Calculated properties

gaseous NiS, name: nickel monosulfide; ωB97M-V//ωB97X-D3(BJ); Ni 3d character of the orbital vacated on vertical ionization 77 %; Ni 4s character of the orbital vacated on vertical ionization 17 %; S 3p character of the orbital vacated on vertical ionization 6 %; RMS radius of the vertically ionized orbital 1.0 Å
surface reaction SiF₂I₂* → SiFI₂* + F* on the Ni-terminated δ-Ni₂Si(100) surface (axes b < a < c); optB88-vdW//rev-vdW-DF2 (remark: the same calculation in rev-vdW-DF2 missed its lab check; the path may rise further; only an estimate, as no saddle converged; further bonds break past the saddle); intrinsic activation energy of the surface step, from the adsorbed reactant 0.24 eV; apparent activation energy relative to the gas-phase reactant -1.23 eV
zinc-blende SiGe [F-43m], interstitial Fe, an ordered alloy, charge 0, spin 1, about Td symmetry, nucleus: Si with 4 Ge at 2.40 Å, 6.05 Å from the atom with the most spin, mean of 12 alike; r²SCAN on HSE06 geometries (remark: the isotropic part lacks core polarization); ²⁹Si a<sub>iso</sub> 0.66 MHz; axial spin-dipolar term b of the ²⁹Si A-tensor (A∥ = a<sub>iso</sub> + 2b) 0.00 MHz
second transition state (TS2) in the mechanism by which HF cleaves the Ge–Si bond of Ge(SiH<sub>3</sub>)<sub>2</sub>F-SiH<sub>3</sub> (a cluster representing SiGe) in water, 3 further explicit waters, etchant at 1 mol/L, associative path; at this point: Ge-Si breaks and H transfer; ωB97M-V/SMD//B3LYP-D4; WBI(Ge–Si_leaving) 0.06; q<sub>IAO</sub>(central Ge) 0.92 e; charge of the departing Si atom in the intrinsic atomic orbital basis -0.16 e
Mo(NH)I4 adsorbed on Mo/N-terminated β-Mo2N(001); rev-vdW-DF2 (remark: this method missed its lab check; a pose with a barely broken bond is lower; close to its periodic image, so may depend on the cell's size; some starts fell apart, so it may be short-lived); formation energy referenced to solid Mo and gas-phase HI, NH<sub>3</sub> and H<sub>2</sub> -7.53 eV
4H-SiC, aluminum incorporated on the carbon sublattice (Al<sub>C</sub>), Wyckoff 2b site, 4-fold coordinated by Si, mean neighbour distance 1.88 Å; DD-RSH-CAM (remark: this charge state isn't settled); r<sub>min</sub>(Al–C), charge state q = +5 1.97 Å; off-center displacement of Al (charge state +5) 1.61 Å; r<sub>min</sub>(Al–C), charge state q = +4 2.00 Å; off-center displacement of Al (charge state +4) 1.55 Å; r<sub>min</sub>(Al–C), charge state q = +3 2.06 Å; off-center displacement of Al (charge state +3) 1.45 Å
Ti [P6<sub>3</sub>/mmc, hexagonal], shear plane (0001), shear direction [2-1-10], remaining stresses zero; r2SCAN (remark: in r2SCAN the structure is unstable, or nearly so, even before it's strained); interatomic distance of the Ti-Ti neighbours stretched most by the load at 17.5% strain in shear 3.122 Å; interatomic distance of the Ti-Ti neighbours stretched most by the load at 21% strain in shear 3.184 Å
RuH<sub>2</sub>(PF<sub>3</sub>)<sub>3</sub>* on CO-precovered Ru(0001), 5.7 CO nm⁻², slab area 1.59 × 10⁻¹⁴ cm² per cell; RPBE//rev-vdW-DF2 (remark: the same calculation in rev-vdW-DF2 missed its lab check on clean surfaces); formation energy referenced to solid Ru and gas-phase HF, PH<sub>3</sub> and H<sub>2</sub> -4.29 eV